Simulation summary

With DFT-r2SCAN, we obtain for the (100) surface of Sr-åkermanite (Sr2MgSi2O7) [P-421m] (ending in O over Sr) an outward displacement of the outermost O atoms relative to the slab centre of -0.15 angstrom.
Calculations on I(Se) in HfSe3 (hafnium triselenide) [P2_1/m] (site 2e at 0.74 0.25 0.45, in the growth that favours it most) with r2SCAN+rVV10 with HSE06 band edges yield an energy of formation for net charge +1 with the electron chemical potential at the VBM of 1.42 eV and an energy of formation for net charge 0 with the electron chemical potential at the VBM of 2.33 eV.